RPBE predicts that ordered Hf0.5Ti0.5Ru (110) (P4/mmm) (slab: large) has an Ead of F using RPBE of -1.731 eV.
RPBE gives Zr2Fe3Al (0001) (P6_3/mmc) (slab: large) an Ead of F using RPBE of -1.654 eV.
RPBE predicts that the (100) surface of rock-salt ZrN (Fm-3m) (slab: large) has an Ead of F using RPBE of -2.083 eV.
RPBE predicts that MgZr4N5 (001) (I4/m) (slab: large) has an Ead of F using RPBE of -2.012 eV.
RPBE predicts that TaSn2 (011) (Fddd) (slab: large) has an Ead of F using RPBE of -1.703 eV.
RPBE predicts that the (210) surface of MoFeB (Pnma) (slab: large) has an Ead of F using RPBE of -0.914 eV.
RPBE gives the (10-12) surface of ScHf2N3 (P-3m1) (slab: large) an Ead of F using RPBE of -2.44 eV.
RPBE gives Ni2Ru (310) (C2/m) (slab: large) an Ead of F using RPBE of -0.006 eV.
RPBE predicts that Cu7Ge (111) (Fm-3m) (slab: large) (remark: relaxed again to a volume 8% larger than its try's) has an Ead of F using RPBE of -0.11 eV.